DFT results

Task: estimate the ωB97X-D3(BJ) result for the gas-phase protolysis Rh(C2H4)2Cp + HCOOH → Rh(C2H4)2(HCOO) + CpH.
Answer: bond length r(Rh–C) (reactant 1, reacting bond) 2.20 Å, MBO(Rh–C) for the reacting bond in the first reactant 1.83, net charge on the Rh atom in reactant 1 by Hirshfeld partitioning 0.37 e, d(H–O) of the reacting bond in the second reactant 0.97 Å and BO_Mayer(H–O) of the reacting bond in reactant 2 0.95

Task: estimate the PBEsol on rescaled r²SCAN geometries result for a freestanding nanowire (growth direction [10-10], diameter 0.97 nm) of WC (P-6m2) (36 atoms per unit cell, composition W18C18) (remark: not checked against measurements).
Answer: energy per atom relative to the bulk crystal at 0 K 1.274 eV atom⁻¹ and excess energy per unit nominal surface area at 0 K 4.80 J/m2